Calculations on a freestanding (-101)-oriented monoclinic ZrO2 (P21/c) thin film with a thickness of 8 cation layers (with 1 × (O replaced by 2 Cl) on each face per 35 Å² cell) with r²SCAN+rVV10 (remark: not checked against measurements) yield an interlayer spacing between cation layers 1 and 2 (numbered from the surface, averaged over both faces) of 1.881 angstrom, an interlayer spacing between cation layers 2 and 3 (numbered from the surface, averaged over both faces) of 2.064 angstrom, an interlayer spacing between cation layers 3 and 4 (numbered from the surface, averaged over both faces) of 1.987 angstrom and an interlayer spacing between cation layers 4 and 5 (numbered from the surface, averaged over both faces) of 1.992 angstrom.